{"formula": "bare TiN(100)", "case": "O atom (bonded to C; 6.2 Å above the adsorbate-free surface's top heavy atom) of intact adsorbed Mo(CO)6, coverage 0.86 per nm²", "xc": "r2SCAN+rVV10", "oxygen–carbon bond length [angstrom]": 1.14}
{"formula": "pristine (001) facet of m-HfO₂", "case": "O atom (in C2H3O; bonded to C, and to Hf of the surface) of reacted acetic acid (split into C2H3O (on Hf and O) and OH (on Hf)), surface concentration Γ = 0.95 nm⁻²", "xc": "r2SCAN+rVV10", "remark": "the surface is metastable, as it has a lower form; other products may be lower", "oxygen–carbon bond length [angstrom]": 1.24, "distance from adsorbate O to the bonded surface Hf atom [angstrom]": 2.13, "perpendicular height above the outermost heavy atom of the adsorbate-free substrate [angstrom]": 0.4}
{"formula": "bare Mo(110)", "case": "O atom (in C5O5W; bonded to C, and to Mo of the surface) of the adsorbed product of the step W(CO)6 → W(CO)5* + CO*, coverage 0.89 per nm²", "xc": "r2SCAN+rVV10", "remark": "the product may have lower forms", "oxygen–carbon bond length [angstrom]": 1.29, "distance from adsorbate O to the bonded surface Mo atom [angstrom]": 2.08, "perpendicular height above the outermost heavy atom of the adsorbate-free substrate [angstrom]": 2.2}
{"formula": "gaseous tris(acetylacetonato)iridium (Ir(acac)3)", "case": "O atom (bonded to C and Ir; one of 6 alike), gas phase, single molecule", "xc": "r2SCAN+rVV10", "oxygen–carbon bond length [angstrom]": 1.28, "oxygen–iridium bond length [angstrom]": 2.00}